DFT results

With PBEsol ΔSCF on r²SCAN+rVV10 geometries, we obtain for a Cl atom (in Cl3Si; bonded to Si, and to Ti of the surface; one of 4 alike) of the adsorbed product of the step Si2Cl6 → SiCl3* + SiCl3* (SiCl3 = trichlorosilyl) on bare TiN(100) (coverage 0.86 per nm²) (remark: not checked against measurements; the product may have lower forms) a Cl 2p3/2 BE shift (after adding the work function of the surface without adsorbates, reference: Cl attached to Si in Si₂Cl₆ vapor) of -3.74 eV. With PBEsol ΔSCF on r²SCAN+rVV10 geometries, we obtain for a Cl atom (in a molecule with no bond to the surface; bonded to 3 F) of intact adsorbed ClF3 on (OH + H)/Si(100)-(2×1) (one pair per dimer, all OH on one side of the row) (θ = 0.85 nm⁻²) (remark: not checked against measurements; the surface is metastable, as it has a lower form; at best metastable, as a reacted form is lower; less sure, as electrons probably drifted into a level that the hole pulls down; a charge-transfer final state, so the main line may lie higher; functionals disagree widely) a Cl 2p3/2 binding energy shift relative to Cl bonded to 3 F in gas-phase ClF₃ of -5.68 eV. With PBEsol ΔSCF on r²SCAN+rVV10 geometries, we obtain for a Cl atom (in Cl3Ti; bonded to Ti) of the adsorbed product of the step TiCl4 → TiCl3* + Cl* on clean W(110) (θ = 0.88 nm⁻²) (remark: not checked against measurements; the product may have lower forms) a Cl 2p3/2 BE shift (after adding the work function of the surface without adsorbates, reference: Cl attached to Ti in TiCl₄ vapor) of -2.75 eV. Calculations on a Cl atom (bonded to Al of the surface) of reacted SiHCl3 (split into Cl2HSi (on Al) and Cl (on Al)) on clean Al(111) (θ = 0.91 nm⁻²) with PBEsol ΔSCF on r²SCAN+rVV10 geometries (remark: not checked against measurements; other products may be lower) yield a Cl 2p3/2 BE shift (after adding the work function of the surface without adsorbates, reference: Cl attached to Si in SiHCl₃ vapor) of -4.24 eV. Calculations on a Cl atom (in Cl3Si; bonded to Si; Cl-Si 2.09 Å; one of 2 alike) of the adsorbed product of the step N-H* + SiCl4 → N-SiCl3* + HCl on AlN(101̄0) with one NH₂ on each surface Al atom and one H on each surface N atom (θ = 1.08 nm⁻²) with HSE06 ΔSCF on r²SCAN+rVV10 geometries (remark: not checked against measurements; the product may have lower forms) yield a Cl 2p3/2 binding energy shift relative to Cl bonded to Si in gas-phase SiCl₄ of -3.61 eV. Calculations on a Cl atom (in Cl5Si2; bonded to Si; one of 5 alike) of the adsorbed product of the step O-H* + Si2Cl6 → O-Si(SiCl3)Cl2* + HCl (SiCl3 = trichlorosilyl) on α-quartz SiO₂(0001) surface at a geminal hydroxyl coverage of 9.7 nm⁻² (θ = 0.70 nm⁻²) with r²SCAN ΔSCF on r²SCAN+rVV10 geometries (remark: not checked against measurements; the product may have lower forms) yield a Cl 2p3/2 binding energy shift relative to Cl bonded to Si in gas-phase Si₂Cl₆ of -0.50 eV, a ΔBE_initial(Cl 2p3/2) vs. Cl bonded to Si in Si₂Cl₆(g) of 0.04 eV and a screening contribution to the Cl 2p3/2 binding energy shift with respect to Cl bound to Si in gaseous Si₂Cl₆ of -0.54 eV. Calculations on a Cl atom (in Cl2HSi; bonded to Si, and to Si of the surface) of reacted SiHCl3 (split into Cl2HSi (on N and Si) and Cl (on Si)) on pristine β-Si₃N₄(0001) (θ = 0.67 nm⁻²) with HSE06 ΔSCF on r²SCAN+rVV10 geometries (remark: not checked against measurements; the surface is metastable, as it has a lower form; other products may be lower) yield a Cl 2p3/2 binding energy shift relative to Cl bonded to Si in gas-phase SiHCl₃ of -0.10 eV. Calculations on a Cl atom (in C10H10ClHf; bonded to Hf; accepting an H bond from O) of reacted HfCp2Cl2 (split into C10H10ClHf (on O) and Cl (on Zr)) on hydroxylated monoclinic ZrO₂ (1̄11) facet with 4.5 μ-OH groups per nm² (θ = 0.75 nm⁻²) with HSE06 ΔSCF on r²SCAN+rVV10 geometries (remark: not checked against measurements; other products may be lower) yield a core-level Cl 2p3/2 binding-energy shift (relative to Cl bonded to Hf in gaseous HfCp2Cl2) of -0.45 eV. Calculations on a Cl atom (bonded to W, and to Co of the surface) of intact adsorbed WCl5 on clean Co(0001) (θ = 1.19 nm⁻²) with PBEsol ΔSCF on r²SCAN+rVV10 geometries (remark: not checked against measurements) yield a Cl 2p3/2 BE shift (after adding the work function of the surface without adsorbates, reference: Cl attached to H in HCl vapor) of -3.47 eV. With all-electron r²SCAN ΔSCF on r²SCAN+rVV10 geometries, we obtain for a Cl atom (bonded to S; one of 2 alike) of gaseous sulfuryl chloride (SO2Cl2) (molecule in isolation) a Cl 2p3/2 binding energy shift relative to Cl bonded to H in gas-phase HCl of -0.07 eV. With HSE06 ΔSCF on r²SCAN+rVV10 geometries, we obtain for a Cl atom (bonded to Ta; Cl-Ta 2.44 Å) of intact adsorbed TaCl5 on bare α-Al2O3(0001) (coverage 0.73 per nm²) (remark: not checked against measurements) a Cl 2p3/2 binding energy shift with respect to the mean Cl bonded to Ta in the free TaCl₅ molecule (5 atoms) of -3.13 eV. Calculations on a Cl atom (bonded to Mo; Cl-Mo 2.28 Å) of intact adsorbed MoO2Cl2 on bare (110) face of InP (θ = 0.68 nm⁻²) with r²SCAN ΔSCF on r²SCAN+rVV10 geometries (remark: not checked against measurements; less sure, as electrons probably drifted into a level that the hole pulls down) yield a Cl 2p3/2 binding energy shift relative to Cl bonded to Mo in gas-phase MoO₂Cl₂ of -2.94 eV and a screening contribution to the Cl 2p3/2 binding energy shift with respect to Cl bound to Mo in gaseous MoO₂Cl₂ of -1.95 eV. Calculations on a Cl atom (bonded to Zr, and to Cu of the surface; one of 4 alike) of intact adsorbed ZrCl4 on clean Cu(100) (θ = 0.99 nm⁻²) with r²SCAN ΔSCF on r²SCAN+rVV10 geometries (remark: not checked against measurements) yield a Cl 2p3/2 BE shift (after adding the work function of the surface without adsorbates, reference: Cl attached to Zr in ZrCl₄ vapor) of -2.78 eV, a Cl 2p3/2 BE shift, initial-state part (adsorbate-free surface WF added, reference: Cl bonded to Zr in gas-phase ZrCl₄) of -0.36 eV and an electronic relaxation part of the work-function-corrected chlorine 2p3/2 XPS shift vs. Cl attached to Zr in ZrCl₄ vapour (Φ of the adsorbate-free surface added) of -2.42 eV. Calculations on a Cl atom (bonded to Ta; Cl-Ta 2.31 Å; one of 3 alike) of intact adsorbed TaCl5 on bare Si0.5Ge0.5(100), with buckled dimers (p(2×2)) (coverage 0.82 per nm²) with r²SCAN ΔSCF on r²SCAN+rVV10 geometries (remark: not checked against measurements; one random arrangement of the alloy; partly dissociated, with a bond stretched by over 18%; less sure, as electrons probably drifted into a level that the hole pulls down) yield a Cl 2p3/2 binding energy shift with respect to the mean Cl bonded to Ta in the free TaCl₅ molecule (5 atoms) of -1.91 eV and a chlorine 2p3/2 shift, final-state (screening) part, relative to Cl bonded to Ta in gaseous TaCl₅, averaged over 5 such atoms of -1.87 eV. Calculations on a Cl atom (in Cl2OW; bonded to W) of reacted WOCl4 (split into Cl2OW (on Co and Si), Cl (on Si) and Cl (on Co and Si)) on bare CoSi₂(111) slab whose topmost trilayer is Si–Co–Si (θ = 0.91 nm⁻²) with PBEsol ΔSCF on r²SCAN+rVV10 geometries (remark: not checked against measurements; other products may be lower) yield a Cl 2p3/2 BE shift (after adding the work function of the surface without adsorbates, reference: Cl attached to W in WOCl₄ vapor) of -2.80 eV. Calculations on a Cl atom (bonded to Mo, and to La of the surface) of intact adsorbed MoO2Cl2 on bare hexagonal La₂O₃(0001) surface (θ = 0.83 nm⁻²) with r²SCAN ΔSCF on r²SCAN+rVV10 geometries (remark: not checked against measurements; a little less sure, as it converged slowly) yield a Cl 2p3/2 binding energy shift relative to Cl bonded to Mo in gas-phase MoO₂Cl₂ of -3.34 eV and a screening contribution to the Cl 2p3/2 binding energy shift with respect to Cl bound to Mo in gaseous MoO₂Cl₂ of -1.24 eV. Calculations on a Cl atom (bonded to Ti, and to Hf of the surface; one of 2 alike) of intact adsorbed TiCl4 on fluorinated monoclinic HfO₂(001) surface with 7.6 bridging F atoms per nm² (θ = 0.95 nm⁻²) with HSE06 ΔSCF on r²SCAN+rVV10 geometries (remark: not checked against measurements; one of several forms of this termination; the surface is metastable, as it has a lower form) yield a Cl 2p3/2 binding energy shift relative to Cl bonded to Ti in gas-phase TiCl₄ of -1.41 eV. Calculations on a Cl atom (bonded to Si, and to Ir of the surface) of intact adsorbed SiCl2 on Ir(111), with a quarter layer of O in fcc hollows (2×2) (coverage 0.98 per nm²) with r²SCAN ΔSCF on r²SCAN+rVV10 geometries (remark: not checked against measurements; a bond of the surface opens) yield a Cl 2p3/2 BE shift (after adding the work function of the surface without adsorbates, reference: Cl attached to Si in SiCl₂ vapor) of -1.75 eV, a Cl 2p3/2 BE shift, initial-state part (adsorbate-free surface WF added, reference: Cl bonded to Si in gas-phase SiCl₂) of 1.01 eV and an electronic relaxation part of the work-function-corrected chlorine 2p3/2 XPS shift vs. Cl attached to Si in SiCl₂ vapour (Φ of the adsorbate-free surface added) of -2.76 eV. Calculations on a Cl atom (bonded to 3 Mo of the surface; one of 3 alike) of reacted SiMeCl3 (split into CH3Si (on Mo) and 3 × Cl (on Mo)) on clean Mo(110) (θ = 0.89 nm⁻²) with PBEsol ΔSCF on r²SCAN+rVV10 geometries (remark: not checked against measurements; other products may be lower) yield a core-level Cl 2p3/2 binding-energy shift (relative to Cl bonded to Si in gaseous SiMeCl3, after adding the adsorbate-free surface's work function) of -1.99 eV. Calculations on a Cl atom (in Cl2HOSi; bonded to Si; one of 2 alike) of the adsorbed product of the step O-SiCl3* + H2O → O-SiCl2(OH)* + HCl (earlier: SiCl4 binds at O-H and loses Cl as HCl) on amorphous InGaZnO₄ with a surface OH density of 6.9 nm⁻² (θ = 0.86 nm⁻²) with HSE06 ΔSCF on r²SCAN+rVV10 geometries (remark: not checked against measurements; one small patch, and a learned potential made the glass; the surface is metastable, as it has a lower form; the product may have lower forms) yield a Cl 2p3/2 binding energy shift relative to Cl bonded to Si in gas-phase SiCl₄ of -1.64 eV. With RPBE ΔSCF on r²SCAN+rVV10 geometries, we obtain for a Cl atom (in Cl2Ti; bonded to Ti; one of 2 alike) of the adsorbed product of the step TiCl3* → TiCl2* + Cl* (earlier: TiCl4 dissociates at its bond to Cl) on clean Pt(111) (θ = 0.94 nm⁻²) (remark: not checked against measurements; the program warned about the relaxation's electronic state; the product may have lower forms) a Cl 2p3/2 BE shift (after adding the work function of the surface without adsorbates, reference: Cl attached to Ti in TiCl₄ vapor) of -2.43 eV. With PBEsol ΔSCF on r²SCAN+rVV10 geometries, we obtain for a Cl atom (bonded to Zr) of intact adsorbed ZrCl4 on bare anatase TiO2(101) (coverage 0.86 per nm²) (remark: not checked against measurements) a Cl 2p3/2 binding energy shift relative to Cl bonded to Zr in gas-phase ZrCl₄ of -2.52 eV. Calculations on a Cl atom (bonded to Si; one of 4 alike) of gaseous silicon tetrachloride (SiCl4) (molecule in isolation) with all-electron r²SCAN ΔSCF on r²SCAN+rVV10 geometries yield a Cl 2p3/2 binding energy shift relative to Cl bonded to H in gas-phase HCl of -0.64 eV. Calculations on a Cl atom (in Cl2Sn; bonded to Sn, and to Ti of the surface; one of 2 alike) of reacted SnCl4 (split into Cl2Sn (on Si and Ti) and 2 × Cl (on Ti)) on clean C54-TiSi₂(001) slab (θ = 0.64 nm⁻²) with PBEsol ΔSCF on r²SCAN+rVV10 geometries (remark: not checked against measurements; the thin slab distorts; the surface is metastable, as it has a lower form; other products may be lower) yield a Cl 2p3/2 BE shift (after adding the work function of the surface without adsorbates, reference: Cl attached to Sn in SnCl₄ vapor) of -3.91 eV.